Formula; Space group; Case; Functional; Remark; Result
Pca21-phase Hf0.5Zr0.5O2 doped with 6.25% Y and 3.12% Ce (cation-site basis) and containing 1.56% compensating O vacancies (O-site basis); -; no applied stress, random alloy modelled by one Zr15Hf14Y2CeO63 SQS, single-domain, axis convention: 1 the longest axis, 3 parallel to P on the fluorite-referenced branch; DFT-r2SCAN; not checked against measurements; "piezoelectric constant e33 -1.23 C/m²; piezoelectric constant e31 -1.46 C/m²; piezoelectric constant e32 -1.56 C/m²; piezoelectric constant e15 -0.19 C/m²; piezoelectric constant e24 0.64 C/m²"
bare TiN(100) slab; -; "reaction [CH3O]* + Ru(dmbd)(CO)3 → [CH3O]Ru(dmbd)(CO)2* + CO (Ru(dmbd)(CO)3 = tricarbonyl(2,3-dimethylbutadiene)ruthenium) at a full inhibitor layer of trimethoxy(propyl)silane (bound by Si(nPr)(OMe)3 → SiC5H13O2* + CH3O*; 1.7 per nm²), in-plane cell area 1.78 nm², pressure of the gas 10 Pa"; transition-state theory on r2SCAN+rVV10; "not checked against measurements; its electronic state is in doubt; with estimated vibrations"; "log10 of the net rate per site in s⁻¹, ignoring competing reactions (150 °C) -24.7; log10 of the net rate per site in s⁻¹, ignoring competing reactions (250 °C) -20.5; log10 of the net rate per site in s⁻¹, ignoring competing reactions (350 °C) -17.6"
a-Al2O3 (7.2 OH/nm²); -; "C atom (in C2H2; bonded to H and C, and to O of the surface) of reacted C2H2 (turned into C2H3O (with OH from the slab, on Al)), adsorbed at a surface density of 0.90 × 10¹⁴ per cm²"; PBEsol ΔSCF on r2SCAN+rVV10 geometries; "not checked against measurements; one small patch, and a learned potential made the glass; the surface is metastable, as it has a lower form; other products may be lower"; core-level C 1s binding-energy shift (relative to C bonded to H and C in gaseous C2H2) -0.53 eV
Rh; Fm-3m, #225; unsupported (111) film with a thickness of 1.76 nm, made, 8 monolayers; RPBE on rescaled r2SCAN geometries; "the relaxation wasn't fully converged; functionals differ widely on its moments"; density of states at the Fermi level 1.47 states/(eV atom)
Ru(0001), with a quarter layer of O in hcp hollows (2×2); -; "O atom (bonded to C, and to Ru of the surface; one of 3 alike) of intact adsorbed W(CO)6, coverage 0.99 per nm²"; r2SCAN+rVV10; at best metastable, as a reacted form is lower; "bond length O-C 1.24 Å; bond length O-Ru (to the surface) 2.11 Å; height above the adsorbate-free surface's top heavy atom 0.9 Å"
the fcc Cu(111) / bcc W(110) junction; -; listed from the bottom up, matched at 10:8 surface cells, strained by up to 1.2%, each crystal's close-packed rows turned from the last one's by 6°; LAK + Landauer transport; "the same calculation in r2SCAN missed its lab check; an idealized interface"; "specific resistance 3.79 fΩ m²; mean electron reflection probability (incident from the lower Cu) 81.8 %; mean electron reflection probability (incident from the upper W) 71.6 %; Landauer conductance per area 0.2022 ×10¹⁵ S/m²"
reaction Mo(N(CH3)2)4* → Mo(N(CH3)2)3* + N(CH3)2* on Si-terminated tetragonal MoSi2(112) precovered with 6.1 Cl per nm²; -; slab cell with a surface area of 1.65 nm²; optB88-vdW//rev-vdW-DF2; "the same calculation in rev-vdW-DF2 missed its lab check on clean surfaces' barriers; the surface itself rearranges; includes a transfer of charge that depends on the cell, and is probably overstated; the layer rearranges into a higher form than its reference, and a lower one may exist; the search may have missed a lower arrangement of the layer; may include a further rebuilding of the surface"; activation barrier from the adsorbed reactant 1.96 eV
perovskite (SrTiO3)_4 containing 1 Ti-site Nb and 1 O-site N; -; most favorable arrangement found, cell and ions relaxed, space group P4, pseudo-cubic axes with a ≤ b ≤ c, monodomain fixed-strain response at 0 K; r2SCAN+rVV10 with PBEsol's Born charges and ε∞; "this method missed its lab check; functionals disagree on whether it's polar; the cell is polar, so this may be a frozen ferroelectric's response; omits the quantum motion that keeps real SrTiO3 non-polar"; "permittivity between fields of ±1 MV/cm (along a) 154; polarization induced by 1 MV/cm (along a) 13.59 μC/cm²; energy density stored at 1 MV/cm (along a) 5.38 J/cm³"
surface-bound AlFI2 on aluminum-terminated Al3Ti(110); -; -; optB88-vdW//rev-vdW-DF2; the same calculation in rev-vdW-DF2 missed its lab check; "adsorption energy (negative if bound) -2.38 eV; formation energy (against Al(s), HF(g), HI(g) and H2(g)) -5.69 eV"
reaction Ru(CH3NC(CH3)NCH2)(Me-amd)* → Ru(Me-amd)* + CH3NC(CH3)NCH2* on Al-terminated RuAl(100); -; Me-amd: N,N'-dimethylacetamidinate; r2SCAN+rVV10//rev-vdW-DF2; "the same calculation in rev-vdW-DF2 missed its lab check; the barrier may be far too high, as the path may not begin at the reactant's lowest pose"; activation barrier from the adsorbed reactant 1.57 eV
gas-phase reaction Si(OMe)3(SH) → Si(OMe)3 + SH; -; -; r2SCAN-D4//PBE0-D3(BJ); not checked against measurements; bond dissociation enthalpy at 298 K 388.8 kJ/mol
loss of one H atom from adsorbed CH4 to the Mo(321) surface, leaving CH3* and H*; -; -; harmonic transition-state theory on optB88-vdW//rev-vdW-DF2; the same calculation in rev-vdW-DF2 missed its lab check on barriers; "log10 of the forward rate constant in s⁻¹ (200 °C) 6.5; log10 of the forward rate constant in s⁻¹ (300 °C) 7.3; log10 of the forward rate constant in s⁻¹ (400 °C) 8.0; log10 of the backward rate constant in s⁻¹ (300 °C, per site at unit coverages) 0.0; log10 of the reaction probability per collision from the gas (300 °C) -4.6"